Calculated properties

1. AlOs (Pm-3m), Rh dopant on an Al site (Rh_Al): RPBE on r²SCAN geometries (remark: not checked against measurements) defect formation energy of dissolved Rh, chemical potentials fixed by bulk Rh and bulk Al 1.86 eV
2. bare TiN(100), Cl atom (in Cl3Zr; bonded to Zr, and to Ti of the surface; one of 3 alike) of the adsorbed product of the step ZrCl4 → ZrCl3* + Cl*, coverage 0.86 per nm²: r²SCAN+rVV10 (remark: the product may have lower forms) internuclear distance of the chlorine-zirconium bond 2.41 angstrom, d(Cl–Ti_surf) 2.59 angstrom, height h above the top non-H atom of the adsorbate-free slab 2.5 angstrom
3. bare rutile TiO2(110), ordered monolayer of the phosphonic acid C11H26NO3P (R-PO(OH)2 → RPO3H* + H*, R = 11-aminoundecyl, H* on a surface anion), 5.23 molecules per nm², 2 per cell: rev-vdW-DF2 (remark: sensitive to the slab's thickness; not every molecule is bonded to the surface; protons moved, so the layer isn't quite the equation's product) number of gauche torsions along the tails, Ng 0 per cell, mean number of surface anchoring bonds 1 per molecule, average O(molecule)–Ti(surface) bond distance 2.04 angstrom
4. monoclinic HfO2, N–Nb complex (N_O–Nb_Hf), charge +1, spin 1/2, on the O site with 3 Hf at a mean 2.08 Å, about C1 symmetry, nucleus: O with 3 Hf at 2.02 to 2.16 Å, 2.8 Å from the atom with the most spin: r²SCAN on HSE06 geometries (remark: this charge is never the stable one; in a test radical the isotropic part was over 25% off the all-electron value) ¹⁷O isotropic hyperfine coupling constant -11.0 MHz, ¹⁷O dipolar hyperfine coupling T (A∥ = a_iso + 2T) -5.51 MHz
5. amorphous oxide with a metal composition of In:Ga:Zn = 10:1:1, O atom (neighbours Ga at 1.92 Å (which has 3 O), In at 2.10 Å (6 O), In at 2.12 Å (6 O); 3.14 Å from the defect) at an O vacancy with one H 3.3 Å away (charge -1; as H on metal; the missing O was bonded to 2 Ga and 1 Zn; the metals nearest to the vacant site are Ga at 1.6 Å, In at 2.0 Å, Ga at 2.2 Å, Zn at 3.3 Å and In at 3.7 Å): r²SCAN ΔSCF (remark: not checked against measurements; a learned potential made the glass; it may ionize in a larger cell; metals trap two of the electrons, and in HSE06 such forms are almost never as stable as charge +1; includes a lasting rearrangement of the glass; without the cell's charged background, about 0.2 eV higher per unit of positive charge) O 1s core-level shift (CLS) from the mean O binding energy in the pristine film -0.36 eV
6. the reaction CH3CCH* → CH2CCH* + H* on Al/Ru-terminated RuAl(110): rev-vdW-DF2 transition-state C–H bond length for the bond being broken 1.64 angstrom, ν_imag of the transition state (magnitude, slab frozen) 765 cm⁻¹, net adsorbate charge at the transition state from Bader analysis -1.17 e, E_ZPE(TS) − E_ZPE(IS) -0.15 eV
7. bare AlN(10-10) facet, reaction SiH3(NiPr2) → SiH3* + NiPr2* (dissociative adsorption), 0.93 nm² supercell: r²SCAN+rVV10 (remark: not checked against measurements) E_ads of the unreacted molecule (negative = bound) -1.64 eV, E(product) − E(separated reactants) -2.25 eV, energy of the product at the best site found, relative to the separated reactants -3.14 eV
8. α-quartz SiO2 (P3221), Sn–Sn complex (Sn_Si–Sn_Si), charge -1, spin 1/2, about C1 symmetry, nucleus: Sn with 4 O at 1.94 to 2.03 Å, part of the defect, 2.03 Å from the atom with the most spin: DD-PBE0 on HSE06 geometries (remark: a lower, rearranged state exists; the isotropic part lacks core polarization) a_iso(¹¹⁹Sn) -4675 MHz, ¹¹⁹Sn dipolar hyperfine coupling T (A∥ = a_iso + 2T) -126 MHz
9. amorphous In-Zn-O with In:Zn = 1:3, Zn atom (bonded to 5 O; 3.93 Å from the defect) at interstitial H (charge +1; as a hydroxyl; nearest metals Zn at 2.2 Å, Zn at 2.3 Å, Zn at 2.5 Å, Zn at 2.7 Å and Zn at 2.7 Å): HSE06 on r²SCAN geometries (remark: such values missed their lab check; a learned potential made the glass) ⁶⁷Zn C_Q -7.6 MHz
10. amorphous In-Zn-O with In:Zn = 1:5, Zn atom (with a share of the trapped electrons; neighbours O at 1.97, 1.99 and 2.07 Å; nearest metal Zn at 2.51 Å; 1.59 Å from the defect) at an O vacancy (charge 0; the missing O was bonded to 4 Zn; nearest metals Zn at 1.6 Å, Zn at 1.8 Å, Zn at 1.8 Å, Zn at 2.2 Å and Zn at 2.7 Å): r2SCAN meta-GGA (remark: such values missed their lab check; a learned potential made the glass; it may ionize in a larger cell) ⁶⁷Zn C_Q -21.5 MHz, quadrupolar asymmetry parameter ηQ 0.48
11. Hf diffusion in bulk hcp Ru: DFT (PBEsol) (remark: the same calculation in r2SCAN missed its lab check) total activation energy for diffusion 5.12 eV
12. Si(001) surface covered with Si4O5N2, Si dangling bond (backed by three Si, a centre of the Pb family) with added SH near the interface, 0.9 angstroms inside the silicon from interface 1: HISS (remark: one site in one model; the site was built around H, so may be tight; a lower structure may be missing; not checked against measurements) passivation reaction energy (negative if exothermic) exchanging atoms with orthorhombic S8 and H2 molecules (Fermi level at mid-gap of Si) 0.12 eV, passivation reaction energy ΔEr (products minus reactants, H2S source, 1/2 H2 by-product, EF at mid-gap of Si) 0.62 eV